DFT results

## rearranged form of bare monoclinic HfO2(001), after replacing 5.7 O per nm² by 2 Cl each, reaction O(surface) + 2 HCl(g) → 2 Cl(surface) + H2O(g), 1.05 nm² cell
HSE06//r2SCAN+rVV10 results
remark: not checked against measurements; a rebuilt layer, which a real surface needn't reach
average reaction energy from zero to this coverage: -1.15 eV
incremental reaction energy, averaged from 2.8 per nm² up to this coverage: -0.65 eV

## gaseous InCl2(dmae), dmae: 2-dimethylaminoethoxo
PBE0-D3(BJ) results
electric dipole moment: 6.44 D
energy of the highest occupied molecular orbital: -7.52 eV
calculated HOMO-LUMO energy gap: 6.16 eV
zero-point vibrational energy: 387.3 kJ mol⁻¹
standard molar entropy at 298 K: 462 J/(mol K)
harmonic vibrational frequency of the most intense IR band: 3033 cm⁻¹

## a-InGaZnO₄ (cooling rate 270 K/ps), In atom (bonded to 5 O at 2.12 to 2.17 Å), defect-free, quenched sample 2
HSE06 on r2SCAN geometries results
remark: such values missed their lab check, which had only other elements; a learned potential made the glass
QCC C_Q for In-115: 232 MHz

## Ru(CH₂CHCHCH₂) adsorbed on the Ru(101̄5) surface
RPBE//rev-vdW-DF2 results
remark: the same calculation in rev-vdW-DF2 missed its lab check
energy of formation from Ru(s), CH₄(g) and H₂(g): 3.61 eV